{"formula": "Zr4RhGa", "sg": "I422, #97", "case": "(100) slab, 13.3 Å thick film", "xc": "DFT (PBEsol)", "electron work function [eV]": 3.46}
{"formula": "TiTaNbIr", "sg": "F-43m, #216", "case": "(110) slab, 8.9 Å thick film", "xc": "r2SCAN+SOC", "electron work function [eV]": 4.46}
{"formula": "mu-Nb6Ni7", "case": "(10-11) slab, 4.1 Å thick film", "xc": "hybrid DFT (HSE06)", "electron work function [eV]": 4.04}
{"formula": "TaNb2", "case": "(001) film, around 10 angstroms thick, outermost niobium swapped out for hafnium", "xc": "DFT (PBEsol)", "electron work function [eV]": 3.56}
{"formula": "LaPtInGa2", "sg": "P4/nmm, #129", "case": "(100) slab, 4.4 Å thick film", "xc": "DFT (PBEsol)", "remark": "doubtful", "electron work function [eV]": 3.73}
{"formula": "MnBiO4", "case": "(110) film, ≈8-Å-thick layer with the outermost O substituted by S, indices in the ordered crystal's lattice basis", "xc": "HSE03", "remark": "doubtful: this k-mesh is coarse for a metal", "electron work function [eV]": 6.20}
{"formula": "Ca4PdIn", "sg": "C2/c, #15", "case": "(001) slab, 11.2 Å thick film", "xc": "SOGGA", "electron work function [eV]": 2.87}
{"formula": "SrCa5Mg4", "sg": "P4/mmm, #123", "case": "(110) slab, 11.1 Å thick film", "xc": "DFT (r2SCAN)", "electron work function [eV]": 3.03}
{"formula": "GeTiTe3", "case": "neutral Te-on-Ti antisite in a sheet, 30-atom cell", "xc": "r2SCAN+D3(BJ)", "electron work function [eV]": 4.73}
{"formula": "PtNi5", "sg": "P4/mmm, #123", "case": "(101) slab, 12.5 Å thick film", "xc": "mBEEF", "electron work function [eV]": 4.45}
{"formula": "NiAuSnSb", "sg": "P3m1, #156", "case": "(11-20) slab, 4.1 Å thick film", "xc": "DFT (r2SCAN)", "remark": "doubtful", "electron work function [eV]": 4.38}
{"formula": "Ti2RuNiGe2", "sg": "Pmn2_1, #31", "case": "(100) slab, 7.6 Å thick film", "xc": "DFT (PBEsol)", "electron work function [eV]": 4.45}